layered perovskite Sr<sub>2</sub>RuO<sub>4</sub> was studied in r2SCAN, where its total magnetic moment per atom equals 0.29 μB/atom.